1. monoclinic antimony telluroiodide (space group C2/m): r2SCAN and r2SCAN+rVV10 electronic permittivity 10.9, ionic permittivity 32.3, refractive index 3.30, birefringence 1.054, reflectance below the gap 0.286, electronic polarisability 19.6 Å³ per formula unit
2. Sr2Sn(OH)8 (space group P21/c): hybrid DFT (HSE06) electronic permittivity 2.69, refractive index 1.64, birefringence 0.019, reflectance below the gap 0.059, electronic polarisability 16.1 Å³ per formula unit
3. rhombohedral CaNi(CO<sub>3</sub>)<sub>2</sub> (space group R-3): hybrid DFT (HSE06) electronic permittivity 2.90, refractive index 1.70, birefringence 0.207, reflectance below the gap 0.068, electronic polarisability 9.76 Å³ per formula unit
4. monoclinic Cs<sub>2</sub>CrH<sub>4</sub>F<sub>10</sub> (space group P2<sub>1</sub>/c): hybrid DFT (HSE06) electronic permittivity 2.07, refractive index 1.44, birefringence 0.050, reflectance below the gap 0.032, electronic polarisability 15.6 Å³ per formula unit
5. orthorhombic LiSrSb (space group Pnma): r2SCAN and r2SCAN+rVV10 electronic permittivity 8.54, ionic permittivity 7.67, refractive index 2.92, birefringence 0.047, reflectance below the gap 0.240, electronic polarisability 13.9 Å³ per formula unit
6. V4Mo2O13 (space group P1): hybrid DFT (HSE06) electronic permittivity 5.18, refractive index 2.28, birefringence 0.288, reflectance below the gap 0.152, electronic polarisability 32.7 Å³ per formula unit
7. orthorhombic FeAlTiO<sub>5</sub> (space group Cmc2<sub>1</sub>): r2SCAN+U and HSE06 electronic permittivity 4.35, ionic permittivity 11.3, refractive index 2.08, birefringence 0.119, reflectance below the gap 0.124, electronic polarisability 10.9 Å³ per formula unit
8. Sr4GaRuO8 (space group Cmmm): hybrid DFT (HSE06) electronic permittivity 4.39, refractive index 2.10, birefringence 0.072, reflectance below the gap 0.125, electronic polarisability 24.1 Å³ per formula unit